Computed values

SiGeC2O8 [P1] | DFT-PBE | enthalpy of mixing ΔH_mix from the Cc end members SiCO4 and GeCO4: 8.643 meV per atom